Computed values

With r2SCAN, we obtain for KIO₄ [I4₁/a] an electronic permittivity of 2.64, an ionic permittivity of 3.09, a refractive index of 1.63, a birefringence of 0.032, a reflectance below the gap of 0.057 and an electronic polarisability of 8.71 Å³ per formula unit. Measurements on it find a refractive index of 1.6205 (tetragonal, at 589 nm).
With r2SCAN, we obtain for RbZn₂BO₃Cl₂ [R32] an electronic permittivity of 2.39, an ionic permittivity of 2.34, a refractive index of 1.55, a birefringence of 0.004, a reflectance below the gap of 0.046 and an electronic polarisability of 14.8 Å³ per formula unit.